Crystal, Symmetry, System, Functional, Remark, Result
α-quartz SiO2, "P3221, #154", "K–B defect pair (K_i–B_Si), charge +1, spin 1/2, about C1 symmetry, nucleus: Si with 4 O at 1.59 to 1.65 Å, 1.65 Å from the atom with the most spin", HSE, -, net spin on the atom (in its Voronoi cell) -0.006 electrons; net s spin on the atom (in its PAW sphere) -0.004 electrons; net p spin on the atom (in its PAW sphere) -0.009 electrons; net d spin on the atom (in its PAW sphere) 0.001 electrons
monoclinic HfO2, P21/c, "W on Hf's site next to interstitial O, charge -1, spin 1/2, about C1 symmetry, nucleus: Hf with 8 O at 2.06 to 2.44 Å, 3.4 Å from the atom with the most spin", DD-PBE0 on HSE06 geometries, -, net spin on the atom (in its Voronoi cell) 0.004 electrons
ZrHfO4, "Pc, #7", "Ti–N defect pair (Ti_Hf–N_O), polar orthorhombic phase, Hf and Zr in alternate (001) planes, charge 0, spin 1/2, on the O site with 2 Hf and 1 Zr at a mean 2.11 Å, about C1 symmetry, nucleus: Zr with 6 O at 2.02 to 2.27 Å and 1 N at 2.29 Å, 2.29 Å from the atom with the most spin", HSE, this charge is never the stable one, net spin on the atom (in its Voronoi cell) -0.006 electrons; net s spin on the atom (in its PAW sphere) -0.002 electrons; net d spin on the atom (in its PAW sphere) -0.006 electrons
4H-SiC, -, "O–Si defect pair (O_i–Si_C), 4H polytype, charge -1, spin 1/2, on the hexagonal site of C, about Cs symmetry, nucleus: C with 4 Si at 1.86 to 1.91 Å, 4.25 Å from the atom with the most spin", r2SCAN on HSE06 geometries, this charge is never the stable one, net spin on the atom (in its Voronoi cell) 0.019 electrons
monoclinic ZrO2, -, "F–Nb defect pair (F_i–Nb_Zr), charge -2, spin 1, about C1 symmetry, nucleus: Zr with 7 O at 2.03 to 2.30 Å, 3.39 Å from the atom with the most spin", PBEsol on HSE06 geometries, -, net spin on the atom (in its Voronoi cell) 0.016 electrons
GaAs, -, "vacancy–Si defect pair (V_As–Si_As), charge +1, spin 1/2, about Cs symmetry, nucleus: Ga with 4 As at 2.45 to 2.48 Å, 4.03 Å from the atom with the most spin", PBEsol on HSE06 geometries, this charge is never the stable one, net spin on the atom (in its Voronoi cell) 0.016 electrons
hexagonal La2O3, P-3m1, "Al on La's site next to N on O's site, charge 0, spin 1/2, on the O site with 6 La at a mean 2.73 Å, about Cs symmetry, nucleus: La with 6 O at 2.39 to 2.74 Å and 1 N at 2.43 Å, 2.43 Å from the atom with the most spin", PBEsol on HSE06 geometries, this charge is never the stable one, net spin on the atom (in its Voronoi cell) 0.062 electrons
zinc-blende GaP, F-43m, "Pt on Ga's site, charge -2, spin 1/2, about Cs symmetry, nucleus: P with 3 Ga at 2.31 to 2.32 Å and 1 Pt at 2.33 Å, 2.33 Å from the atom with the most spin", r2SCAN on HSE06 geometries, -, net spin on the atom (in its Voronoi cell) 0.022 electrons
AlN, -, "Mo substitutional on Al (Mo_Al), charge +1, spin 1, about C3v symmetry, nucleus: Mo with 4 N at 1.96 to 2.06 Å, part of the defect and with the most spin", PBEsol on HSE06 geometries, -, net spin on the atom (in its Voronoi cell) 1.440 electrons
Ge, -, "Mg substitutional (Mg_Ge), at the measured lattice, charge -1, spin 1/2, about Cs symmetry, nucleus: Ge with 3 Ge at 2.42 to 2.44 Å and 1 Mg at 2.51 Å, 4.17 Å from the atom with the most spin, mean of 2 alike", r2SCAN on HSE06 geometries, not fully relaxed; probably depends on the cell's size; sensitive to the k-mesh, net spin on the atom (in its Voronoi cell) 0.030 electrons
rutile SnO2, P42/mnm, "Mn on Sn's site, charge +1, spin 2, about C2v symmetry, nucleus: Sn with 6 O at 2.06 to 2.09 Å, 3.16 Å from the atom with the most spin, mean of 2 alike", r2SCAN on HSE06 geometries, -, net spin on the atom (in its Voronoi cell) 0.006 electrons
Si, -, "Li–Pt defect pair (Li_i–Pt_Si), charge -1, spin 1, about Cs symmetry, nucleus: Si with 1 Pt at 2.33 Å, 3 Si at 2.34 to 2.35 Å and 1 Li at 2.63 Å, 2.33 Å from the atom with the most spin", r2SCAN on HSE06 geometries, the ground state is unsure; sensitive to the k-mesh, net spin on the atom (in its Voronoi cell) 0.119 electrons